First-principles data

optB88-vdW gives the (1 0 0) facet of Mg5In2Ga in I4/mmm, no. 139 (11.1 Å thick layer) a work function of 3.53 eV.
HSE06 gives a (101)-oriented slab of VMo4Si3 (thickness t ≈ 11 Å (ordered-cell indices), W substitution at the outermost Mo sites) a work function of 4.45 eV.
SOGGA predicts that the (10-10) surface of Zr3Pt2PdZn3 in P-62m (12.4 Å film) has a work function of 4.03 eV.
TM predicts that the (1 1 0) facet of Ir2ZnGa in P4/mmm, no. 123 (12.7 Å thick layer) has a work function of 5.10 eV.
PBEsol predicts that a (11-20)-oriented slab of LaScSe2 (ca. 12 Å thick, in the ordered crystal's own setting) has a work function of 2.73 eV.
PBEsol predicts that the (1 0 0) facet of TbAu2Si2 in I4/mmm, no. 139 (4.2 Å thick layer) has a work function of 4.36 eV.
TASK predicts that the (0 0 1) facet of Sc2Mo2C3 in C2/m, no. 12 (10.3 Å thick layer) has a work function of 3.52 eV.
r2SCAN+rVV10 predicts that the (1 1 0) facet of Zr2Ti2CrN5 in I4/mmm, no. 139 (4.4 Å thick layer) has a work function of 2.44 eV.
r2SCAN predicts that the (1 0 1) facet of YbCuSb2 in P4/nmm, no. 129 (11.7 Å thick layer) has a work function of 4.65 eV.
PBEsol gives a (10-10) film of Y3CuAl5 (about 12 Å thick (on the ordered crystal's own axes), with Tb for the outermost Y) a work function of 3.20 eV.
r2SCAN gives the (1 0 0) facet of Ti4Al in Imma, no. 74 (8.8 Å thick layer) a work function of 4.30 eV.
r2SCAN gives the (10-10) facet of Mg4NiAu2 in R-3m, no. 166 (6.4 Å thick layer) a work function of 3.62 eV.